GGA-PBEsol gives monoclinic Bi2O4Sr in C2/m an atomic volume of 19 Å³/atom.
GGA-PBEsol gives orthorhombic OsPd5 in Cmmm an average DOS within approximately ±0.2 eV of the Fermi level of 1.202 states/eV per atom, a Hill-averaged shear modulus GH of 95.42 GPa, a Hill-averaged Young's modulus of 252.2 GPa, a Poisson's ratio νH in the Hill approximation of 0.321, a polycrystalline longitudinal sound velocity of 5.106 km s⁻¹ and a vt (polycrystal) of 2.620 km s⁻¹.
GGA-PBEsol gives stannite-type Cu2Se4SnZn (uniaxial [110] strain of -0.8%) a total energy per atom referenced to zero strain of 0.302 meV/atom and an applied uniaxial stress (σ > 0 for tension) of -0.545 GPa.
GGA-PBEsol gives cubic IrMnSnTi in F-43m a frequency of the lowest Γ-point optical mode (negative values denote imaginary frequencies) of 193.7 cm⁻¹.